Simulation summary

r2SCAN meta-GGA predicts that the TlAlPo₂(100) surface (I4/mcm, tetragonal) (film 8.6 angstroms in thickness) has an ionization potential (IP) of 5.4 eV.
optB88-vdW predicts that the rubidium telluride Rb₂Te₅ (C2/m, monoclinic) (remark: doubtful: it includes the strain energy of another functional's geometry) has a formation enthalpy of -0.6 eV atom⁻¹.
EAM (force field) gives the Co-Ag-Al compound CoAgAl₂ (Fm3̄m, cubic) a lowest optical phonon frequency at Γ (imaginary shown as negative) of 115.1 cm⁻¹.
DFT-LDA predicts that As substituting for Se (site 5 of 6) in TaW3S2Se6 (Pm) (1 in 12) (remark: doubtful: it includes the strain energy of another functional's geometry) has a substitution energy of 1.5 eV.
DFT-LDA gives La8Rh5Co (I-4) a mean density of states in a window of roughly ±0.4 eV centred on E_F of 0.607 states/eV per atom.
r2SCAN meta-GGA gives 2H-SiC (P63mc) a strong optical absorption onset E_onset at 10 μm⁻¹ of 5.366 eV, a reflectivity at 589 nm of 20.32 %, a RI at 589 nm of 2.641, a k at 589 nm of 0.000, a RI at 193 nm of 4.249 and a k at 193 nm of 1.424. In experiments on it, the refractive index is 2.6686 (2H, at 500 nm).
r2SCAN meta-GGA gives a (010) slab of magnesium cadmium zinc telluride MgCdZnTe₃ (Imm2, orthorhombic) (film 4.5 angstroms in thickness) an EA of 3.2 eV.
HSE06 hybrid DFT predicts that CaMg3CuSe5 (Imm2) has a mean density of states in a window of roughly ±0.4 eV centred on E_F of 0.209 states/eV per atom.
vdW-DF-cx gives the scandium zirconium silicide ScZrSi (P4/nmm, tetragonal) a mean density of states in a window of roughly ±0.4 eV centred on E_F of 0.805 states/eV per atom.
r2SCAN meta-GGA gives Sc6WSi7 (C2/c) (far pair) (remark: doubtful: the average over energy may be far from the value at the Fermi level itself, and can even change the other way) a mean density of states in a window of roughly ±0.4 eV centred on E_F of 0.463 states/eV per atom.
DFT (PBEsol) gives Y₂TiMnGa₂B (Cm, monoclinic) a magnetization M of 0.2 μB per atom.
DFT (PBEsol) gives MnPtS₂O₈ (C2/m, monoclinic) a theoretical density of 4.896 g/cm³, a mean nearest-neighbour (NN) spacing of 1.612 angstrom and a Pt–neighbour distance averaged over the 6 closest atoms of 2.228 angstrom.
HSE06 hybrid DFT gives a (001) slab of Ti-Ta-Zn compound Ti₂Ta₂Zn (Fmmm, orthorhombic) (film 11.0 angstroms in thickness) (remark: doubtful: it includes the strain energy of another functional's geometry) a surface energy of 2.4 J m-2.
r2SCAN meta-GGA predicts that a (001) slab of europium hydride EuH₂ (Pnma, orthorhombic) (film 13.8 angstroms in thickness) has a magnetization M of 2.3 μB per atom.
HSE12 gives Ac₃O₄I (P4/mmm, tetragonal) a computed largest gap near E_F of 4.358 eV and a computed highest occupied to lowest unoccupied eigenvalue gap of 4.358 eV.
r2SCAN meta-GGA predicts that Pt substituting for Cu in Sc4AgCu (P4/mmm) (1 in 4) has a spin polarization P close to the Fermi level of 14.28 % and a maximum spin magnetic moment on a single atom of 0.543 μ_B.
v2-sregTM gives a (110) slab of Zr-Pd-Ga compound Zr₂PdGa (P4/mmm, tetragonal) (film 8.5 angstroms in thickness) a mean density of states in a window of roughly ±0.2 eV centred on E_F of 1.071 states/eV per atom.
DFT (PBEsol) predicts that a bismuth substitutional on platinum (Bi_Pt) (site 4 of 4) in a sheet of ordered PtS₀.₇₅Se₁.₂₅ (8.33% Bi-doped) (remark: doubtful) has an ionization potential (IP) of 4.9 eV.
rVV10 gives HfTaSeS₃ (Pm, monoclinic) a computed bandgap energy of 0.0 eV.
HSE06 hybrid DFT predicts that a (112̄0) slab of Hf-Ni-Cu-Al compound Hf₂NiCu₃Al₂ (P3m1, trigonal) (film 4.1 angstroms in thickness) has an electron work function of 4.2 eV.
HSE06 hybrid DFT gives the (100) surface of Cs5HBr4 (I4/mmm) (10.1 Å film) an EA of 1.2 eV.
r2SCAN meta-GGA predicts that a (001) slab of Fe-Co-Ni compound Fe₃Co₂Ni₇ (C2, monoclinic) (film 18.1 angstroms in thickness) (remark: doubtful: it includes the strain energy of another functional's geometry) has a surface energy of 2.4 J m-2.
HSE06 hybrid DFT gives a (110) slab of Ti-Au-In compound Ti₄AuIn₃ (P4/mmm, tetragonal) (film 6.2 angstroms in thickness) (remark: doubtful: it includes the strain energy of another functional's geometry) a surface energy of 1.5 J m-2.
rMS-RPBEl gives the Ge(100) surface (P4₃2₁2, tetragonal) (H-capped slab of thickness 11.9 Å) a computed bandgap energy of 1.2 eV.